According to rVV10, a Te<sub>I</sub> center (site 2 of 5) in trigonal CdI<sub>2</sub> in P-3m1 (1 in 30) has a net spin magnetisation per cell of 1 μB and a largest local magnetic moment (spin contribution) of 0.387 μB.
At the HISS level, the (11-20) surface of MgCd2ZnSe4 in P3m1 (8.4 Å film) shows an E<sub>vac</sub> − E<sub>VBM</sub> of 6.86 eV.
At the HSE06 level, a thin (110)-oriented layer of VNi<sub>5</sub> (about 9 Å thick ({311} on the underlying cubic axes), with Cu for the outermost Ni) shows a theoretical electronic band gap of 0.00 eV.
According to SG4, the (100) surface of ScRhAu2 in I-4m2 (8.1 Å film) (remark: doubtful: it includes the strain energy of another functional's geometry) has an E<sub>surf</sub> of 1.79 J m⁻².
At the AM05 level, a Mg<sub>Zn</sub> center (site 2 of 2) in hexagonal CaZn in P6<sub>3</sub>/mmc (1 in 16) shows a density of electronic states g(E) within roughly 0.4 eV on either side of the Fermi level of 0.785 states/eV per atom.
According to r²SCAN, the (110) surface of In2V2O7 in C2/m (5.1 Å film) has a largest local magnetic moment (spin contribution) of 0.163 μB.
At the MACE-MPA-0 (machine-learned potential) level, the (110) surface of YTi2Ru3 in P4/mmm (4.4 Å film) shows an E<sub>surf</sub> of 1.70 J m⁻².
According to PBEsol+SOC, a V<sub>Al</sub><sup>0</sup> center (next to 10 Al and 2 Cr) in cubic CrAl<sub>7</sub> in Fm-3m (32-atom cell) (remark: doubtful) has a net spin magnetisation per cell of 12.01 μB.